DFT results

Q: What does DFT (r2SCAN) give for osmium digermanide (111) [C2/m, #12]?
A: The surface energy is 1.5 J m⁻².